DFT results

1. 4H-carborundum, Ru_Si defect, 4H host, 1 × 10^20 cm^-3 spin-1/2 defects of charge +1 on hexagonal silicon sites, scattering by free electrons and holes omitted: r2SCAN + T-matrix and Boltzmann transport (remark: this method missed its lab check on dopants that give free carriers; the defect's scattering is probably a little low; leaves out scattering by the defect's spin or reorientation; rough, as its electronic state depends on the k-points; sensitive to a small gap between the defect's levels) in-plane (⊥ c) lattice thermal conductivity at 300 K 173 W/mK, c-axis lattice thermal conductivity κL at 300 K 151 W/mK